Calculated properties

We ran rev-vdW-DF2 on B2NSb [P-6m2] and found that its formation energy from the elements is 1.6 eV atom⁻¹.
We ran PBEsol on YF3 [P-3m1] (external pressure of 12 GPa) and found that its a is 3.749 angstrom, its length of lattice vector c is 4.211 angstrom, its mass density is 4.726 g/cm³, its average nearest-neighbour interatomic distance is 2.174 angstrom and its average Y-site bond length (8 nearest neighbors) is 2.208 angstrom. In experiments on YF3 (orthorhombic YF3 type, Pnma) at ambient pressure, the density is 5.069 g/cm³ (X-ray density, X-ray diffraction).
We ran PBEsol on HfTiS2Se2 [C2] and found that its calculated band gap is 1.3 eV.
When ScAlO3 [R3c] is calculated with HSE06, the calculated band gap is 6.6 eV.
We ran PBEsol on CdHgZnSe3 [Imm2] (uniaxial [100] strain of -1.5%) and found that its energy difference ΔE with respect to the unstrained lattice is 1.012 meV atom⁻¹ and its σ (uniaxial, tension positive) is -0.783 GPa.
When Hf3ZrMo8 [R3m] (biaxially strained by +1.6% in the (0001) plane) is calculated with PBEsol, the lattice strain Δd/d0 of the (0001) planes is -1.627 %.
When Hf2SeTe3 [P3m1] (using the Mo2SeTe3 cell parameters) is calculated with r2SCAN+rVV10, the average nearest-neighbour interatomic distance is 2.755 angstrom and the average Hf-site bond length (6 nearest neighbors) is 2.778 angstrom.
When Mo4S7Se [P3m1] (-0.5% biaxial strain in the (0001) plane) is calculated with PBE+D3(BJ), the mean atomic volume is 17 A^3/atom.